First-principles data

At the r2SCAN+rVV10 level, Cd₃P₂ (P4₂/nmc, No. 137) shows a mass per unit volume of 5.67 g/cm^3, a cohesion energy of 2.31 eV per atom and a total DOS at the Fermi energy of 0.00 per eV per atom. Measurements on Cd3P2 (tetragonal Zn3P2 type, P42/nmc) find a density of 5.6 g/cm³ (X-ray).

According to DFT-r2SCAN, CeRhAl₄Si₂ (P4/mmm, No. 123) has a mass per unit volume of 4.74 g/cm^3, a decomposition energy (negative if stable) of -52 meV atom⁻¹, a cohesion energy of 4.81 eV per atom and a total DOS at the Fermi energy of 0.36 per eV per atom.